Calculated properties

Compound  Space group  System  Method  Remark  Result
aqueous conversion of [Sn(H2PO4)2(H2O)] (distorted trigonal pyramidal, singlet, ligand bound by 2 phosphoryl O, protonated at phosphoryl O ×4) to [Sn(H2PO4)2(H2O)2] (seesaw, singlet, ligand bound by 2 phosphoryl O, protonated at phosphoryl O ×4)  -  balanced by liquid water; ligand, in any protonation state: phosphate  LC-ωPBE-D3(BJ)/SMD//B3LYP-D4 with no outer waters  not checked against measurements  standard Gibbs energy change at 25 °C 12.9 kJ/mol
amorphous oxide of In and Ga in the atomic ratio 2:1  -  In atom (bonded to 5 O; 2.98 Å from the defect) at an O vacancy holding two H (charge +2; as one H on metal and a hydroxyl; the missing O was bonded to 1 In and 2 Ga; nearest metals Ga at 2.0 Å, Ga at 2.1 Å, In at 2.4 Å, In at 3.0 Å and Ga at 3.7 Å)  HSE06 on r²SCAN geometries  such values missed their lab check, which had only other elements; a learned potential made the glass  C_Q(¹¹⁵In) -272 MHz
amorphous SiOₓ with x = 1.75 (modelled as Si40O70)  -  reaction Si-Si + HBr → Si-Br + H-Si of one molecule with one Si-Si bond, at one 2.32 Å bond picked as typical, with the attacked Si bonded to 3 O and 1 Si, and the leaving Si to 2 O and 2 Si at angles of 106°, 106° and 117° to the bond  r²SCAN on r²SCAN+rVV10 geometries  not checked against measurements; the glass is a bond-switching model  pre-reaction complex (PRC) formation energy from the free gas molecule and the empty glass host 2.09 eV
γ-InSe (R3m) with 3.12 % of the In atoms substituted by Zn, i.e. 5.3×10²⁰ Zn per cm³  -  bulk layered crystal, periodic neutral dopants, site beside 3 Se and 1 In (lower half of its layer, along z), undoped r2SCAN+rVV10 lattice, site symmetry 3m, no SOC  r²SCAN on r²SCAN+rVV10 geometries  not checked against measurements; another form is close in energy, and other methods may prefer it  free-hole density normalized to the dopant density (p/N_dop) 1
ferroelectric orthorhombic HfO2  -  nearest-neighbor Y_{Hf}–C_{O} pair, energetically preferred configuration in each charge state  DD-r²SCAN  the supercell may bias an open shell's anisotropy; not checked against measurements  minimum principal component of the elastic dipole tensor for q = 0 (positive = expansive) 0.4 eV; intermediate principal elastic dipole component, charge 0 (sign convention: positive = expansive) 17.5 eV; largest principal value of the elastic dipole tensor in charge state 0 (positive for lattice expansion) 25.4 eV
a shorted capacitor of polar (Pca21) ZrO2 (001) between Mo(110) electrodes  -  8 cation planes thick, bcc Mo strained to fit the film, abrupt single-domain model, polarization counted from cubic fluorite, with 1/2 F added for each outermost cation at its top interface, at the bottom electrode  TASK on r²SCAN+rVV10 geometries  the same calculation in r2SCAN+rVV10 missed its lab check; includes any change in the interface's bonding  change in the interfacial barrier EC − EF on ferroelectric switching (P away from minus toward the electrode) -0.01 eV
ZrSiO4  I4_1/amd  nearest-neighbor Y_{Zr}–P_{Si} pair, energetically preferred configuration in each charge state  r2SCAN meta-GGA  not checked against measurements  V_rel (q = 0) 6.2 Å3; dE_f/dε for biaxial strain in the (001) plane, tension positive, q = 0 -161 meV/%; formation energy change per unit tensile strain under [100] uniaxial stress, defect charge 0 -77 meV/%
amorphous oxide of In and Ga in the atomic ratio 1:1  -  O atom (neighbours Ga at 1.90 Å (which has 5 O), In at 2.13 Å (5 O), In at 2.14 Å (6 O), In at 2.38 Å (7 O)), melt-quench model no. 8, without defects, 1 eV smearing, energy calibration from the experimental ZnO peak position  r²SCAN with half a core hole  such values missed their lab check; a learned potential made the glass  onset energy of the oxygen K-edge NEXAFS spectrum at the 0.25 Mb level 531.89 eV; O K-edge XAS centroid (528–548 eV) 538.81 eV; 1st peak energy in O K-XANES (of 2 peaks) 533.9 eV; O K-edge XAS peak position (peak 2 of 2) 539.3 eV
Co(0001) + 1.6 H/nm² (adsorbed on the bare surface)  -  reaction 1/2 H2(g) → H(surface), 0.63 nm² slab cell  RPBE//r²SCAN+rVV10  r2SCAN+rVV10 missed its lab check; its electronic state is in doubt  average reaction energy from zero to this coverage -0.39 eV
α-quartz SiO2(0001) (9.7 geminal silanols nm⁻²)  -  reaction O-H* + InMe3 → O-InMe2* + CH4 (first ligand exchange), in-plane supercell area 1.44 nm²  rev-vdW-DF2//r²SCAN+rVV10  r2SCAN+rVV10 missed its lab check on barriers  Ea (relative to the adsorbed state) 0.46 eV; ETS relative to separated reactants -0.10 eV; barrier for the back reaction of the adsorbed products 1.91 eV; overall reaction barrier, maximum energy rise from any state to a subsequent state, including product desorption 0.46 eV
rock salt AlN with P on 4.17% of the anion sites  -  no external stress, supercell composition Al48P2N46  r2SCAN meta-GGA  the same calculation in r2SCAN+rVV10 missed its lab check  relative energy with respect to the wurtzite phase 439.0 meV per formula unit
HfO2 (polar orthorhombic, Pca2_1) co-doped with La on 3.12% and Y on 3.12% of cation sites, with charge-compensating vacancies on 1.56% of the O sublattice  -  zero stress, single Hf30LaYO63 SQS, single domain, axis 1 ∥ long axis, axis 3 ∥ P (fluorite reference)  DFT-LDA  not checked against measurements  piezoelectric tensor element e33 -1.56 C/m²; piezoelectric tensor element e31 -1.14 C/m²; piezoelectric tensor element e32 -1.49 C/m²; piezoelectric tensor element e15 -0.13 C/m²; piezoelectric tensor element e24 0.65 C/m²
interstitial Cl in amorphous In-Zn-O with an In/Zn atomic ratio of 1/3  -  at a site where it rests at charge -1 as a chloride ion, with Cl bonded to Zn at 2.36 Å, Zn at 2.67 Å, Zn at 2.71 Å, Zn at 2.77 Å, Fermi level at the conduction band minimum, against ½Cl2  DD-PBE0  a learned potential made the glass; not checked against measurements; one site in one model; a lower form exists; includes a lasting rearrangement of the glass  defect formation energy, q = -1 -0.46 eV
cubic La2O3  -  point defect Pt_{i}  HSE06 hybrid DFT  a lower state may be missing; spin-orbit coupling matters here, and is left out; less sure for a partly filled d or f shell; r2SCAN misplaces the host's 4f levels; the host's gap may be too narrow; this method missed its lab check  (4+/2+) charge transition level above the VBM 1.46 eV; (4+/2+) charge transition level below the CBM 3.48 eV; (2+/0) charge transition level above the VBM 2.17 eV; (2+/0) charge transition level below the CBM 2.78 eV
Si0.5Ge0.5(100)-(2×1):H surface (one H on each dimer atom) with 19.6 O per nm² then adsorbed  -  removal of one surface atom as GeH2(g), 1.23 nm² slab cell  RPBE//r²SCAN+rVV10  not checked against measurements; a rebuilt layer, which a real surface needn't reach; an upper bound; one random arrangement of the alloy  removal energy of the most easily removed site found, with surface species providing any ligands 2.20 eV
(0001) face of wurtzite-structure ZnO after hydroxylation, carrying 5.6 OH bridges per nm²  -  O atom (in HO2; bonded to O, and to Zn of the surface; accepting an H bond from O) of reacted H2O2 (split into HO2 (on Zn) and H (on O)), θ = 0.92 nm⁻²  r²SCAN ΔSCF on r²SCAN+rVV10 geometries  the slab has an unscreened polarization field; the slab's own field lowers the top's lines by roughly 0.2 eV against the substrate's; other products may be lower; less sure, as electrons probably drifted into a level that the hole pulls down  O 1s BE (vs. E_vac of the adsorbate-free surface, one-point calibration to experiment) 534.68 eV; O 1s core-level shift with respect to the substrate line 1.41 eV
gaseous TePhCl  -  name: chloro(phenyl)tellurium  G0W0@ωB97X-D3(BJ)//ωB97X-D3(BJ)  not checked against measurements  ionisation energy of occupied level 14, counted from the highest, degenerate levels grouped 18.9 eV; ionisation energy of occupied level 15, counted from the highest, degenerate levels grouped 20.0 eV; ionisation energy of occupied level 16, counted from the highest, degenerate levels grouped 20.3 eV; ionisation energy of occupied level 17, counted from the highest, degenerate levels grouped 23.9 eV; ionisation energy of occupied level 18, counted from the highest, degenerate levels grouped 24.8 eV; ionisation energy of occupied level 19, counted from the highest, degenerate levels grouped 26.7 eV
O_i near the SiO2/4H-SiC(1-100) interface  -  0.1 Å into the amorphous SiO2 from interface 2, bonded to 1 C + 2 Si at charge +2, bonded to 2 Si at charge -2, Fermi level at the VBM of 4H-SiC, against O2 molecules  r2SCAN meta-GGA  one site in one model; its rebonding leaves an atom further out short of a bond; its depth differs with its charge; not checked against measurements  formation energy (q = -1) 1.38 eV; formation energy (q = -2) 3.06 eV
HfZrO4  Pc  nearest-neighbor Ti_{Hf}–F_{O} pair, alloy with ordered site occupancies, energetically preferred defect structure taken separately for each charge  DD-r²SCAN  its two charges lie on unlike sites or axes; not checked against measurements  (+/0) charge transition level above the VBM 3.67 eV; d(ET − EV)/dp, +1/0 level 17 meV/GPa; d(EC − ET)/dp, +1/0 level -3 meV/GPa
N substituting for O, with H added, near the a-Al2O3/a-InGaZnO4 interface  -  at a depth of 0.6 Å in amorphous InGaZnO4 from interface 2  r2SCAN meta-GGA  one site in one model; includes a wider rearrangement of the stack; an unsure charge correction; its depth differs with its charge; not checked against measurements  binding energy Eb referenced to an isolated H atom, positive for a bound state, for the Fermi level at the middle of the amorphous InGaZnO4 band gap 3.95 eV
aqueous-phase scission of the Si-C linkage by HF in the Si(OH)3-CH3 cluster representing a low-κ SiCOH dielectric  -  associative pathway, 4 additional explicit waters, etchant concentration 1 mol/L  ωB97M-V/C-PCM//B3LYP-D4  this method missed its lab check  Δ‡G at 25 °C (greatest increase from the reactants or any preceding local minimum) 172.3 kJ/mol; per-bond log10 TST rate (rate in s⁻¹) for 1 M etchant at T = 25 °C -17.4
near-interface O vacancy in GeO2/Ge(001)  -  in a-GeO2 2.7 Å from interface 1, at a site bound to 2 Ge, Fermi energy at the Ge valence-band edge, against the isolated O2 molecule  r2SCAN meta-GGA  one site in one model; includes a wider rearrangement of the stack; the carrier is trapped on other atoms nearby; its rebonding leaves an atom further out short of a bond; a charge may be bound only by the small cell; not checked against measurements  formation energy (q = -1) 4.21 eV
BN  F-43m  point defect Fe_{i}, defect charge -1, spin moment 1 μB, 1×10²⁰ defects per cm³, phonon-electron scattering not included  HSE06 (partly with r²SCAN force constants) + T-matrix and Boltzmann transport  the same calculation in r2SCAN missed its lab check on dopants that give free carriers; the defect's scattering is probably a little low; leaves out scattering by the defect's spin or reorientation; may not be converged in the phonon mesh; from a small supercell, whose images affect the defect strongly  lattice thermal conductivity κL at 300 K with the defect modeled as a massless force-constant perturbation 305 W/mK
GaSe-type Ga2SeTe homobilayer with Se-terminated inner faces, Te-terminated outer faces and Ga pairs mid-layer, sliding from the AbbA BccB to the AbbA CaaC stacking  -  stacking notation starts at the bottom, capitals mark anions  rev-vdW-DF2  the same calculation in r2SCAN+rVV10 missed its lab check; sensitive to the choice of valence shells  shear domain wall thickness in the FK model 3.86 nm
3C-SiC  F-43m  nearest-neighbor O_{C}–C_{Si} pair, 3C polytype, charge +1, spin 1/2, about C3v symmetry, nucleus: C with 1 C at 1.56 Å and 3 Si at 1.92 to 1.94 Å, 1.56 Å from the atom with the most spin, mean of 3 alike  DD-PBE0 on HSE06 geometries  -  A_iso(¹³C) -12.8 MHz; ¹³C anisotropic hyperfine parameter b (A∥ = a + 2b) 1.37 MHz; Voronoi spin population of the atom 0.015 electrons
reaction Ni(iPr-amd)2* → Ni(iPr-amd)* + iPr-amd* on Ni/Si-terminated NiSi(010) (axes b < a < c)  -  iPr-amd: N,N'-diisopropylacetamidinate  rev-vdW-DF2  this method missed its lab check  transition-state energy referenced to the vapor-phase reactant -3.37 eV
clean AlN(10-10) slab  -  surface Al atom (bonded to 3 N, and to Cl of the adsorbate; 0.1 Å below the adsorbate-free surface's top heavy atom) beside reacted SiHCl3 (split into Cl2HSi (on Al and N) and Cl (on Al)), θ = 1.08 nm⁻²  PBEsol ΔSCF on r²SCAN+rVV10 geometries  its lab check passed, but had no case like this; other products may be lower  Al 2p3/2 core-level shift with respect to the substrate line 0.45 eV
(CH3)3CNH2(ad) on an Ir(111) slab preloaded with 1.9 C5H4Et groups per nm²  -  slab cell with a surface area of 1.61 nm²  r²SCAN+rVV10//rev-vdW-DF2  the same calculation in rev-vdW-DF2 missed its lab check on clean surfaces; the clean surface's cell may differ in width  ΔΔE_ads vs. clean surface (positive = weaker binding) 0.30 eV
monoclinic ZrO2  P21/c  Hf on Zr's site next to Si on Zr's site, charge 0, C1 symmetry, local vibrational mode: the 2nd highest of 3  PBEsol at r²SCAN's lattice  its lab check passed, but had no case like this; the structure may be metastable in r2SCAN; may lie within the host's longitudinal optical band  ω_harm 823 cm-1
α-Ge  -  point defect Na_{Ge}, charge state -3, off-site Na (interstitial–vacancy-like), free-carrier scattering neglected, defect concentration 1×10²⁰ cm⁻³  PBEsol (partly with r²SCAN force constants) + T-matrix and Boltzmann transport  the same calculation in r2SCAN missed its lab check on dopants that give free carriers; from a small supercell, whose images affect the defect strongly; the host's gap nearly or wholly closes in this functional; rough, as an atom is too loosely held to be harmonic; sensitive to a small gap between the defect's levels  average inverse relaxation time for phonon-defect scattering at 0.5 THz (force-constant change ΔK only) 0.41 ns⁻¹; average inverse relaxation time for phonon-defect scattering at 1 THz (force-constant change ΔK only) 17 ns⁻¹; average inverse relaxation time for phonon-defect scattering at 1.5 THz (force-constant change ΔK only) 110 ns⁻¹; average inverse relaxation time for phonon-defect scattering at 2 THz (force-constant change ΔK only) 110 ns⁻¹; average inverse relaxation time for phonon-defect scattering at 3 THz (force-constant change ΔK only) 97 ns⁻¹; average inverse relaxation time for phonon-defect scattering at 4 THz (force-constant change ΔK only) 110 ns⁻¹
gas-phase reaction HfH(OMe)3 → Hf(OMe)3 + H  -  -  a collision-limit estimate on PBE0-D3(BJ)  not checked against measurements  log10 of the upper-bound first-order rate constant (s⁻¹) in the high-pressure limit at 200 °C -18.0; log10 of the upper-bound first-order rate constant (s⁻¹) in the high-pressure limit at 300 °C -11.8; log10 of the upper-bound first-order rate constant (s⁻¹) in the high-pressure limit at 400 °C -7.5
amorphous Ga-Zn oxide (Ga:Zn = 1:5)  -  Zn atom (bonded to 4 O; 3.76 Å from the defect) at an O vacancy holding one H (charge +1; as H on metal; the missing O was bonded to 4 Zn; nearest metals Zn at 1.8 Å, Zn at 1.9 Å, Zn at 2.6 Å, Zn at 2.7 Å and Zn at 3.1 Å)  LAK on r²SCAN geometries  such values missed their lab check; a learned potential made the glass  nuclear quadrupole coupling constant C_Q of ⁶⁷Zn -18.3 MHz